[HSE06 hybrid DFT] a Ge vacancy near the interface of HfO2 on Ge(001), 3.2 Å into the Ge from interface 1, the upper (001) face of Ge against HfO2, at a site bonded to 4 Ge (remark: one site in one model; this method missed its lab check): isotropic Ge-73 hyperfine coupling of the atom with the most spin (charge state +1) = -187.5 MHz
[rev-vdW-DF2] clean Re(0001), ordered monolayer of the amine C4H11N (R-NH2 → RNH2*, R = butyl), 3.81 molecules per nm², 1 per cell (remark: this kind of calculation missed its lab check): monolayer thickness (from the uncoated surface's top atom to the molecules', not counting H) = 5.5 Å
[TASK] C vacancy near the interface of a SiO₂ layer on 4H-SiC(11̄00), 5.6 Å into the 4H-SiC from interface 1, at a site bonded to 4 Si (remark: one site in one model; shallow levels aren't counted): stable charge with the Fermi level at the CBM of 4H-SiC = -2 e
[PBEsol on r²SCAN+rVV10 geometries] zero-bias (short-circuit) capacitor with Ru(0001) contacts on both faces of a P42/nmc ZrO₂(100) layer, 8 cation planes thick, clamped to the polar phase's lattice, pseudocubic indices, fourfold axis in the plane along the polar phase's long axis, hcp Ru strained to fit the film, abrupt single-domain model (remark: not checked against measurements; the electrode is strained by up to 5.5%; the film's middle turned polar): out-of-plane electric field in the film (magnitude) = 1.2 MV/cm